Y8GaAl2 (P-1); mBEEF; electronic density of states near the Fermi level (within about 0.4 eV): 0.957 states/eV per atom